amorphous Al2O3 surface at a coverage of 7.2 OH per nm², surface O atom (bonded to 3 Al, and to Hf of the adsorbate; 1.9 Å below the adsorbate-free surface's top heavy atom) beside intact adsorbed Hf(OiPr)4, at a coverage of 0.45/nm² | r2SCAN on r2SCAN+rVV10 geometries (remark: one small patch, and a learned potential made the glass; the surface is metastable, as it has a lower form) | ground-state partial charge on O from Bader analysis -1.63 e | net Bader charge of the core-ionized oxygen atom, core-hole charge included -0.94 e
gaseous BF3(SMe2), name: (dimethyl sulfide)trifluoroboron | G0W0@ωB97X-D3(BJ)//ωB97X-D3(BJ) | vertical ionization energy from occupied level 7 (counted from the HOMO, degenerate levels as one) 15.5 eV | vertical ionization energy from occupied level 8 (counted from the HOMO, degenerate levels as one) 15.9 eV | vertical ionization energy from occupied level 9 (counted from the HOMO, degenerate levels as one) 15.9 eV | vertical ionization energy from occupied level 10 (counted from the HOMO, degenerate levels as one) 16.5 eV | vertical ionization energy from occupied level 11 (counted from the HOMO, degenerate levels as one) 17.6 eV | vertical ionization energy from occupied level 12 (counted from the HOMO, degenerate levels as one) 17.9 eV
wurtzite GaN with Ca on 8.33% of the cation sites and Ti on 8.33% of the cation sites, (0001) film at 0% biaxial strain, one quasi-random Ga40Ca4Ti4N48 cell | HSE06 on r2SCAN+rVV10 geometries (remark: this method missed its lab check) | theoretical energy band gap (counting any defect levels) 2.98 eV
tetragonal (P42/nmc) ZrO2 with Sr on 6.25% of the cation sites and compensating vacancies on 3.12% of the O sites, clamped to the polar phase's (111) plane at +2% biaxial strain, in its own lowest orientation, one quasi-random Zr30Sr2O62 cell | r2SCAN (remark: the same calculation in r2SCAN+rVV10 missed its lab check; the tetragonal cell has distorted in this method) | total energy referenced to the monoclinic film -24.1 meV per formula unit
antipolar orthorhombic Pbca Hf0.5Zr0.5O2 with cation fractions of 6.25% magnesium and 12.5% tantalum, zero stress, one Hf13Zr13Ta4Mg2O64 special quasirandom structure (SQS) | r2SCAN (remark: not checked against measurements) | min(apc, bpc, cpc) 5.000 Å | intermediate-length cell edge in the pseudocubic setting 5.059 Å | maximum pseudocubic lattice parameter 5.224 Å
amorphous indium-zinc oxide (1:3 In:Zn), O atom (bonded to 3 In and 1 Zn; 3.00 Å from the defect) at an O vacancy (charge +2; the missing O was bonded to 2 In and 2 Zn; nearest metals Zn at 2.1 Å, Zn at 2.5 Å, In at 2.5 Å, Zn at 2.9 Å and In at 2.9 Å) | r2SCAN (remark: such values missed their lab check; a learned potential made the glass; includes a lasting rearrangement of the glass) | ¹⁷O NMR quadrupolar coupling parameter C_Q 2.57 MHz | ηQ 0.42
lone indium (In) atom on free-standing monolayer h-BN with an isolated B vacancy, lattice stretched 6% in both in-plane directions, adsorbed state, 71-atom supercell of the sheet | r2SCAN+rVV10 | HOMO energy relative to the vacuum level on the atom's side -6.07 eV | ε_LUMO relative to E_vac on the atom's side -1.84 eV
SiC in P63mc, Ge_Si at the Si core of the basal-plane 30° Shockley partial dislocation, 4H polytype, Burgers vector 1/3⟨1-100⟩, line along ⟨11-20⟩, glide plane (0001), core structure: glide set, with its core atoms paired along the line, one defect per 12.3 Å of line | HSE06 on r2SCAN geometries (remark: the same calculation in r2SCAN missed its lab check in Si) | Eb to the dislocation (q = 0, Eb > 0 attractive) 0.14 eV
reaction SiH3N(CH3)2* → N(CH3)2* + SiH3* on Si-terminated PtSi(011) (axes b < a < c) precovered with 3.8 CH2CHCH2 per nm², in-plane cell area 1.58 nm² | harmonic transition-state theory on r2SCAN+rVV10//rev-vdW-DF2 (remark: the same calculation in rev-vdW-DF2 missed its lab check on clean surfaces' barriers; any barrier to entering the layer is left out; may be too fast, as any rise to the separated fragments isn't counted) | log10 of the unblocked reaction probability per gas-surface encounter at 300 °C (no blocking by the layer) -5.2
interstitial Na in amorphous Ru72B28, relaxed from the largest voids, site-averaged | PBEsol on r2SCAN geometries (remark: the same calculation in r2SCAN missed its lab check; a learned potential made the glass; other atoms move most in some hops; single hops understate the barrier to diffusion) | min Em (single hop) 1.75 eV
Cu2O in Pn-3m, interstitial H, net spin 0 μB at charge +1 and 1 μB at charge 0, in a metastable form at charge 0 | HISS (remark: such values missed their lab check) | Franck–Condon shift dFC in charge state +1, from the geometry of charge state 0 0.70 eV
reaction of the SnO2 model cluster Sn(OH)3-OSn(OH)3 with HF2⁻ and NH4⁺ in water that breaks the Sn–O bond, extra explicit H2O: 3, etchant: 1 mol/L, preassociated, pathway: metal binds incoming ligand first | ωB97M-V/C-PCM//B3LYP-D4 (remark: this method missed its lab check; the metal has fewer neighbors than in many solids, so may react far more easily than its film; the metal may hold too few waters; ωB97M-V's barriers on metals are below measured ones; forms with a further bridge, which can be much lower, were left out) | effective activation Gibbs energy at 25 °C (maximum rise above the lowest preceding minimum, reactants included) 49.0 kJ/mol | log10 of the reaction rate per bond in 1/s from the Eyring equation at 25 °C with the preassociated etchant complex at 1 M 4.2